PBEsol+SOC gives MgMn3Se3Te (P3m1, no. 156) (remark: not the ground state) a D(E) averaged from about 0.2 eV below to about 0.2 eV above EF of 0.465 states/eV per atom, a highest spin magnetic moment among all atomic sites of 4.351 μ_B and a maximum absolute m_orb over all atomic sites of 0.032 μ_B.
r²SCAN+rVV10 gives NbNiCo4 (F-43m, no. 216) (constrained to the NbIrCo4 lattice) a D(E) averaged from about 0.2 eV below to about 0.2 eV above EF of 1.128 states/eV per atom, a near-EF spin polarization of -58.12 % and a highest spin magnetic moment among all atomic sites of 1.821 μ_B.
optB88-vdW predicts that TiAl3-type Pd3In (at p = 7.5 GPa) has a D(E) averaged from about 0.2 eV below to about 0.2 eV above EF of 0.381 states/eV per atom and an average Fermi velocity of 6.844 10⁵ m/s.
HSE gives LiNi2Sb (Fm-3m) a D(E) averaged from about 0.2 eV below to about 0.2 eV above EF of 0.372 states/eV per atom and an average Fermi velocity of 8.379 10⁵ m/s.